yttrium tantalum nitride (YTa3N6) (P21/m, no. 11), point defect V_N, 2e site (0.47, 0.25, 0.1) / HSE06 (remark: further charges may be stable) / transition level above valence band (+3/+2) 1.29 eV / transition level below conduction band (+3/+2) 0.00 eV / transition level above valence band (+2/+1) 1.29 eV / transition level below conduction band (+2/+1) 0.00 eV / transition level above valence band (+1/0) 1.29 eV / transition level below conduction band (+1/0) 0.00 eV
CuPt-ordered Ga2AsP, point defect V_P / DD-RSH-CAM (remark: further charges may be stable) / transition level above valence band (+1/0) 0.74 eV / transition level below conduction band (+1/0) 1.18 eV / transition level above valence band (0/-1) 0.87 eV / transition level below conduction band (0/-1) 1.05 eV / transition level above valence band (-1/-3) 1.31 eV / transition level below conduction band (-1/-3) 0.61 eV
Ag2Al2Te3S (C2), S vacancy / r²SCAN+rVV10 with HSE06 band edges / transition level above valence band (+2/0) 0.18 eV / transition level below conduction band (+2/0) 1.97 eV / transition level above valence band (0/-1) 1.62 eV / transition level below conduction band (0/-1) 0.54 eV / transition level above valence band (-1/-2) 2.03 eV / transition level below conduction band (-1/-2) 0.12 eV
cuprite (cuprous oxide), Zn_Cu–V_O / r²SCAN / transition level above valence band (+1/0) 0.63 eV / transition level above valence band (0/-1) 0.95 eV
zinc telluride (F-43m, no. 216), point defect Te_i / r²SCAN+rVV10 with HSE06 band edges / transition level above valence band (+1/0) 0.39 eV / transition level below conduction band (+1/0) 1.93 eV
cubic antiperovskite Ca3BiN, point defect Bi_i / r²SCAN with HSE06 band edges / transition level above valence band (0/-1) 0.20 eV / transition level below conduction band (0/-1) 0.85 eV
monoclinic ZrO2 (P21/c), Ge on Zr's site next to interstitial F / HSE06 (remark: Ge_Zr–F_i can rearrange into a lower defect) / transition level above valence band (0/-1) 1.62 eV / transition level below conduction band (0/-1) 3.59 eV / transition level above valence band (-1/-3) 3.84 eV / transition level below conduction band (-1/-3) 1.36 eV
lithium tin selenide (Li2SnSe3) (Cc, no. 9), point defect V_Sn / r²SCAN+rVV10 with HSE06 band edges / transition level above valence band (+2/+1) 0.46 eV / transition level below conduction band (+2/+1) 1.75 eV / transition level above valence band (+1/0) 0.92 eV / transition level below conduction band (+1/0) 1.29 eV / transition level above valence band (0/-2) 1.47 eV / transition level below conduction band (0/-2) 0.73 eV
bismuth oxyiodate (Pca21, no. 29), point defect F_O, Wyckoff site 4a, x = 0.24, y = 0.0, z = 0.74 / DD-RSH-CAM / transition level above valence band (+1/-1) 3.36 eV / transition level below conduction band (+1/-1) 0.87 eV
BaRh2Si9 (C2/c), P on Si's site, site 4e at 0 0.75 0.25 / DD-RSH-CAM (remark: further charges may be stable) / transition level above valence band (+1/0) 0.17 eV / transition level below conduction band (+1/0) 0.00 eV
TeOF2 (P21, no. 4), point defect O_F, Wyckoff site 2a, x = 0.3, y = 0.08, z = 0.17 / HSE06 / transition level above valence band (+1/-1) 2.24 eV / transition level below conduction band (+1/-1) 3.45 eV
wurtzite gallium nitride (P63mc, no. 186), point defect C_Ga / r²SCAN with HSE06 band edges (remark: further charges may be stable) / transition level above valence band (+1/0) 3.17 eV / transition level below conduction band (+1/0) 0.03 eV [measured: GaN (P63mc): defect level below the conduction band = 0.4 eV (for C, donor, tentatively Ga site), defect level below the conduction band = 0.4 eV (for C, donor, tentatively C on Ga site)]